First-principles data

Compound, Symmetry, System, Method, Computed band gap [eV], experimental value
V3Pb, P63/mmc, -0.5% biaxial strain in the (0001) plane, LDA, 0.00, "unstrained V3Pb (A15, Pm-3n): band gap 0 eV (a metal, no gap)"
SrAl2SnO6 (strontium aluminum tin oxide), "R32, no. 155", -, HSE06, 2.13, -